* tetragonal Co2PrB2 (I4/mmm): DFT-r2SCAN density ρ 7.25 g cm⁻³, formation energy with respect to competing phases -63 meV atom⁻¹, D(E$_F$) 0.37 per eV per atom
* (210) CsCl-type CoGa surface: RPBE RPBE adsorption energy of H -0.52 eV, RPBE adsorption energy of S -1.58 eV, RPBE adsorption energy of H relative to that of S 1.06 eV
* LiMgH$_3$ (R32, no. 155): DFT-HSE06 calculated E$_g$ (direct) 5.34 eV
* ordered AlTe$_{0.5}$Se$_{0.5}$ (P$\bar{3}$m1, no. 164): DFT-HSE06 calculated E$_g$ (direct) 2.20 eV
* tetragonal Pt3SmSi (P4mm): DFT-r2SCAN density ρ 14.09 g cm⁻³, formation energy with respect to competing phases -30 meV atom⁻¹, D(E$_F$) 0.47 per eV per atom
* BSe (R3m): optB88-vdW enthalpy of formation -0.15 eV per atom
* (10$\bar{1}$0) LaPtPb surface (P$\bar{6}$2m, no. 189): r²SCAN+rVV10 surface energy σ 1.22 J/m²
* Pb$_6$SiI$_{14}$ (R$\bar{3}$, no. 148): rev-vdW-DF2 volume per atom 41.5 Å3/atom
* B2 VRu (Pm-3m): r²SCAN+rVV10 magnetic moment 0.40 Bohr magnetons per atom
* ZnRh2O4 (Fd-3m): DFT-r2SCAN enthalpy of formation -1.15 eV per atom
* (10$\bar{1}$0) Hf$_2$IrPt$_4$Au surface (P$\bar{6}$2m, no. 189): DFT-r2SCAN vacuum work function 4.97 eV
* Sc$_2$Ir$_5$BeB$_2$ (P4/mbm, no. 127), H$_\text{i}$: DFT-r2SCAN binding energy of a single interstitial H atom -0.37 eV, V(host + one H atom) − V(host) 3.6 Å3, change in total magnetization of the cell upon insertion of one H atom 0.00 Bohr magnetons